Simulation summary

H diffusion along the coincidence interface of Ru(0001) with N-terminated TiN(111), near-coincidence 16:13 cell, rotated through 13.9°, TiN layer under 0.3% and 0.3% in-plane strain; PBEsol (remark: the same calculation in r2SCAN missed its lab check; an idealized interface); excess energy of H on a substitutional site over the most favorable H configuration there 0.52 eV; interstitial hydrogen energy relative to the most stable hydrogen state there 0.00 eV
the reaction H2O* → OH* + H* on Al/Rh-terminated RhAl(110) precovered with 3.0 AlCl per nm², 1.01 nm² cell; RPBE//rev-vdW-DF2 (remark: the search may have missed a lower arrangement of the layer); energy barrier for the surface reaction from the adsorbed initial state 0.74 eV; reverse Ea relative to isolated adsorbed products 0.95 eV; change in transition-state energy from the clean surface, with both energies relative to the gas 0.07 eV
bare Ag(111) surface, ordered monolayer of the carboxylic acid C7H5F9O2 (R-COOH → RCOO* + ½ H2, R = 1H,1H,2H,2H-perfluorohexyl), 2.78 molecules/nm², 1 per cell; optB88-vdW on rev-vdW-DF2 geometries (remark: this kind of calculation missed its lab check; such changes were mostly too negative; noisy by about 0.05 eV); coating-induced work function change 1.21 eV
amorphous In-Ga oxide (In:Ga = 1:1), O atom (of a hydroxyl; neighbours Ga at 1.81 Å (which has 4 O), Ga at 1.90 Å (4 O); H at 1.016 Å; 1.02 Å from the defect) at interstitial H (charge -1; as a hydroxyl; nearest metals Ga at 2.4 Å, Ga at 2.6 Å, Ga at 2.6 Å, In at 2.7 Å and In at 3.4 Å); LAK on r2SCAN geometries (remark: such values missed their lab check; a learned potential made the glass; metals trap two of the electrons, and in HSE06 such forms are almost never as stable as charge +1); nuclear quadrupole coupling constant C_Q of ¹⁷O 6.48 MHz; quadrupole asymmetry parameter η 0.48
aqueous oxidation of the Si-P bond of Si(OH)3-PH2 (a cluster model of phosphorus-doped silicon) by HO2⁻, 3 more waters included explicitly, 1 mol dm⁻³ etchant, oxidation proceeds stepwise; ωB97M-V/SMD//B3LYP-D4 (remark: this method missed its lab check); electronic energy of the entrance-channel complex relative to the separated-reactant asymptote -79.9 kJ mol⁻¹; ΔE‡_el (separated reactants → TS1, Si-O bond formation) -48.5 kJ mol⁻¹; electronic energy of the first intermediate (adduct) relative to the separated reactants -73.8 kJ mol⁻¹; electronic energy of the second transition state (Si–P bond breaking) with respect to the isolated reactants -53.9 kJ mol⁻¹; ΔEel(separated reactants → IM2, bond broken and new group on the central atom) -72.5 kJ mol⁻¹; electronic energy of the third transition state relative to the separated reactants (P-O forms and O-O breaks) -22.2 kJ/mol
wurtzite-type AlN with calcium substituted on 25% and tin on 25% of the cation sites, cell and ions relaxed to zero stress, single Al24Ca12Sn12N48 SQS cell; r2SCAN+rVV10; static dielectric constant perpendicular to c at fixed strain 10.33; static relative permittivity εr along c at constant strain 12.13
the gas-phase protolysis WBr5 + CH3CH2OH → W(CH3CH2O)Br4 + HBr; ωB97M-V//ωB97X-D3(BJ) (remark: this method missed its lab check on activation energies; strong spin-orbit coupling is left out); enthalpy of the doublet transition state relative to the separated reactants at 298 K -12.0 kJ mol⁻¹
N_O with added H near the a-HfO2/a-In2O3 interface, 5.5 Å into the a-In2O3 from interface 1; r2SCAN (remark: one site in one model; includes a wider rearrangement of the stack; an unsure charge correction; the passivant doesn't stay bonded at the defect; a nearby site is lower; a lower state of another sort isn't counted; not checked against measurements); binding energy with respect to atomic H (positive = exothermic binding), q = +5 → +5 2.32 eV
fluorinated monoclinic HfO2(001) surface with 7.6 bridging F atoms per nm², F atom (in F5Mo; bonded to Mo, and to Hf of the surface) of reacted MoF6 (split into F5Mo (on Hf and O) and F (on Hf)), areal coverage of 0.95 per square nanometer; r2SCAN ΔSCF on r2SCAN+rVV10 geometries (remark: not checked against measurements; one of several forms of this termination; the surface is metastable, as it has a lower form; other products may be lower); F 1s core-level shift (CLS) from the line of F bound to Mo in gas-phase MoF6 -1.42 eV; initial-state term of ΔEB(F 1s) relative to F attached to Mo in MoF6 gas -0.49 eV; screening contribution to the F 1s binding energy shift with respect to F bound to Mo in gaseous MoF6 -0.93 eV
gas-phase dissociative electron attachment e⁻ + MoO2H(iPr-amd) → MoO2H⁻ + iPr-amd, iPr-amd: N,N'-diisopropylacetamidinato; ωB97M-V//ωB97X-D3(BJ) (remark: not checked against measurements); 0 K thermochemical threshold energy 2.27 eV
attack by H2O2, with retention of its O–O bond, that ruptures the Ge–O bond of a Ge(OGeH3)2(OH)-OGeH3 cluster representing GeO2 in aqueous medium, 3 additional explicit H₂O, etchant at 1 mol L⁻¹, associative reaction path; ωB97M-V/SMD//B3LYP-D4 (remark: this method missed its lab check); electronic energy of the entrance-channel complex relative to the separated-reactant asymptote -52.5 kJ mol⁻¹; Eel(TS1) − Eel(separated reactants) for Ge–O bond formation with 2 H transfers -0.5 kJ mol⁻¹; electronic energy of the first intermediate (adduct) relative to the separated reactants -3.6 kJ mol⁻¹; electronic energy of the second transition state (hydrogen transfer) with respect to the isolated reactants 0.2 kJ mol⁻¹; E_elec rel. to isolated reactants (2nd intermediate, adduct) -26.7 kJ mol⁻¹; TS3 electronic energy (Ge-O bond breaks, vs. free reactants) -16.6 kJ mol⁻¹
cubic Si in Fd-3m, substitutional Cd on the Si site at the 30° Shockley partial dislocation, Burgers vector 1/6⟨112⟩, line along ⟨110⟩, glide plane (111), core structure: glide set, with its core atoms paired along the line, one defect per 15.4 Å of line; r2SCAN; dNN(Cd) at the dislocation core, q = 0 2.52 Å; Loewdin partial charge of the cadmium atom at the dislocation core, for overall defect charge 0 1.26 e; distance of the lowest-energy site from the dislocation core centre, charge state 0 2.0 Å; excess Voronoi volume of its most stable site in the clean dislocation core, for charge state 0 8.2 %
single Ge adatom on a clean TiN(111) slab terminated by Ti; transition-state theory on r2SCAN+rVV10 with rev-vdW-DF2's prefactor (remark: this method missed its lab check on barriers; the program warned about an electronic state; the slab's magnetism may be an artefact); adatom hop rate per path along the easy diffusion direction at 25 °C 2.6e+08 s⁻¹; adatom hop rate per path along the easy diffusion direction at 100 °C 1.7e+09 s⁻¹; adatom hop rate per path along the easy diffusion direction at 250 °C 1.4e+10 s⁻¹; adatom hop rate per path along the easy diffusion direction at 400 °C 4.4e+10 s⁻¹
amorphous phase of In-Ga-Zn-O with 3:1:2 cation stoichiometry, O atom (bonded to 3 In and 1 Ga; 3.79 Å from the defect) at two interstitial H from a split H2 (charge 0; as one H on metal and a hydroxyl; the metals nearest to either H are Zn at 1.6 Å, Zn at 1.9 Å, Ga at 2.3 Å, Zn at 2.5 Å and In at 2.7 Å); r2SCAN (remark: such values missed their lab check; a learned potential made the glass; includes a lasting rearrangement of the glass; the sign means little, as η is near 1); nuclear quadrupole coupling constant C_Q of ¹⁷O -3.07 MHz; quadrupole asymmetry parameter η 0.94
GaN, germanium–iron complex (Ge_{Ga}–Fe_{Ga}), charge 0, spin 2, about C1 symmetry, nucleus: Ga with 4 N at 1.90 to 2.00 Å, 3.17 Å from the atom with the most spin; DD-PBE0 on HSE06 geometries (remark: the sign means little, as η is near 1); e²qQ/h for ⁶⁹Ga 17.7 MHz
heavily beryllium-doped BAs (F-43m, 1.1×10²¹ dopant atoms/cm³ on 3.12% of the boron sites), periodic neutral impurities, r2SCAN lattice of the undoped host, spin-orbit coupling neglected; r2SCAN (remark: not checked against measurements); impurity scattering potential for holes (rms matrix element times cell volume) at q = 0.66 Å⁻¹ and 0.48 eV from the valence band edge 56 eV Å³